| Formula | Space group | System | Theory | Remark | E<sub>a</sub>,eff(Ti_i, basal, 300 °C), formation + migration [eV] |
|---|---|---|---|---|---|
| Al3Ti | I4/mmm | 0.2 at.% excess Al, D022 structure | PBEsol + dilute-defect thermodynamics | the same calculation in r2SCAN missed its lab check on diffusion in compounds | 6.20 |